Simulation summary

With DFT-PBE, we obtain for monoclinic In4BP5 [Cm, No. 8] a heat of formation of -0.09 eV atom⁻¹.

Calculations on cubic ZnMgAg2H6 [Fm-3m, No. 225] with DFT-PBEsol yield an average volume per atom of 9.8 Å^3/atom.

With GFN1-xTB (tight binding), we obtain for InGa4AlN6 [Cm] (+2% biaxial strain in the (010) plane, other dimensions held) an E(ε) − E(0) of 7.237 meV/atom and an avg. in-plane stress (+ = tension) of 4.117 GPa.

Calculations on monoclinic As2Se3 [C2/m, No. 12] (+4.5% (100) biaxial strain) with PBE+D3(BJ) yield an E(ε) − E(0) of 25.91 meV/atom and an avg. in-plane stress (+ = tension) of 3.707 GPa.

Calculations on rhombohedral InGa5P2As4 [R3, No. 146] with DFT-PBEsol yield a CBM effective mass of 0.06 m_e.

With revTPSS, we obtain for rhombohedral Mn2S3 [R-3c, No. 167] a near-Fermi-level density of states (DOS, window half-width ≈ 0.2 eV) of 0.493 states/eV per atom and a highest spin magnetic moment among all atomic sites of 2.292 Bohr magnetons.

As measured, Ga0.6In0.4P (alloy, F-43m) has an optical gap of 1.85 eV (approximate, 3.5-4 nm film made by ion implantation on GaP(111), optical absorption). With DFT-r2SCAN, we obtain for rhombohedral Ga3In2P5 [R3m, No. 160] a calculated band gap E_g of 1.20 eV.

Calculations on La2MnSnO6 [C2/m] (-2% uniaxial strain along [100]) with DFT-PBEsol yield a magnetic moment of 0.50 μ_B/atom.

With AM05, we obtain for orthorhombic Al2Cu3Ag3 [Pmm2, No. 25] a near-Fermi-level density of states (DOS, window half-width ≈ 0.2 eV) of 0.314 states/eV per atom.

With WC, we obtain for a free-standing 2D crystal of GeIn2Te4 (biaxial strain ε_∥ = +1.5%) a calculated band gap E_g of 0.00 eV.

Calculations on trigonal Mo2GeSn [P3m1, No. 156] with SevenNet-l3i5 (machine-learned potential) yield a wavenumber of the lowest-lying optical phonon at the Brillouin zone centre (negative if imaginary) of 107.0 cm⁻¹.

Calculations on CaZnMnO4 [I4mm] with DFT-PBEsol yield a heat of formation of -1.91 eV atom⁻¹.

Calculations on orthorhombic AlGaInAs3 [Imm2, No. 44] with GW (G₀W₀@PBE) yield a calculated lowest direct band-gap energy E_dir of 1.260 eV.

With PET-OMAD-S (machine-learned potential), we obtain for monoclinic MoW2TaP4 [Cm, No. 8] a shear modulus (VRH average) of 116.8 GPa and a Hill-averaged Young's modulus of 298.6 GPa.

With DFT-PBE, we obtain for orthorhombic TiTa2Si6 [C222, No. 21] a near-Fermi-level density of states (DOS, window half-width ≈ 0.2 eV) of 0.235 states/eV per atom.

Calculations on B2 AlRh [Pm-3m] with DFT-PBE yield an average volume per atom of 13.5 Å^3/atom.